crystal	system	functional	remark	result
AlI$_{3}$ on the CH$_{3}$CH(CH$_{3}$)O-modified Al$_{3}$Ti(110) slab (aluminum termination, initial CH$_{3}$CH(CH$_{3}$)O surface density 3.6 per nm²)	cell cross-section 1.4 nm^2	rev-vdW-DF2	the layer rearranges into a higher form than its reference, and a lower one may exist; an adsorbed state may be short-lived; it may split as it lands	Δφ on adsorption 0.71 eV; upper end of the adsorbate's harmonic vibrational spectrum 291 cm^-1
first transition state in the aqueous cleavage of the Si-N bond of Si(NH2)(OH)2-N(SiH3)2 (a cluster model of silicon nitride) by F⁻ with NH4⁺	3 further explicit waters, etchant at 1 mol/L, its parts already together, associative path; at this point: Si-F forms and H transfer	B3LYP-D4/C-PCM	-	Si–N_LG distance (LG: leaving group) 1.739 Å; abs(ν$_{imag}$) 193 cm^-1; length of the forming Si–F bond 2.260 Å; entering group–reaction centre–leaving group angle 87 degrees